Q: What does PBEsol give for WS3 (space group Pm-3m) (-1.2% biaxial strain in the (111) plane)?
A: The mean in-plane stress (negative in compression) is -1.335 GPa.

Task: estimate the LDA result for Ba4TlCdSn2 (space group R-3m).
Answer: density of states within about 0.2 eV of the Fermi energy 0.734 states/eV per atom

Task: estimate the PBE result for ordered CdSe0.4Te0.6 (space group R3m) (sheared by +3.38% between the [1-100] and [11-20] axes).
Answer: ΔE vs. the undeformed cell 1.903 meV/atom and shear stress τ 0.534 GPa

Q: What does LDA give for a 2D slab of Ga4N3Cl3?
A: The a is 3.226 Å, the lattice parameter b is 16.08 Å, the average nearest-neighbor distance is 1.942 Å, the thickness d from the bottommost to the topmost atom is 5.528 Å, the shortest center-to-vertex distance in the Cl coordination polyhedron is 2.106 Å and the largest Cl–ligand distance in the first coordination shell is 2.277 Å.

Q: What does PBEsol give for platinum monogermanide (space group F-43m) (keeping the SnGe lattice)?
A: The average nearest-neighbor distance is 2.647 Å and the avg. NN distance at the Pt site (4 neighbors) is 2.647 Å.

Task: estimate the PBE result for Tb2Cu9Mn3P7 (space group Pm).
Answer: a 9.525 Å, lattice parameter b 3.782 Å, c 9.539 Å and lattice parameter β (conventional cell) 119.9 degrees

Task: estimate the LDA result for ordered Mo0.75W0.25S2 (space group Imm2).
Answer: formation energy per atom -1.17 eV/atom

Task: estimate the PBE result for HfTi2N3 (space group I4/mmm).
Answer: cell volume per atom 10.5 Å3/atom